DFT results

TiSi2(C54)(001), rearranged from the bare surface, at 3.8 adsorbed N per nm², surface area of 1.57 nm² per cell
functional: r²SCAN+rVV10
remark: a rebuilt layer, which a real surface needn't reach; from a provisional projection
ICOHP before modification, averaged over the intact back bonds to the Si and Ti neighbors of surface Ti that goes on to bind 1 added N: -1.58 eV
average ICOHP per intact back bond to Si or Ti on the modified surface, for surface Ti coordinated by 1 added N: -1.53 eV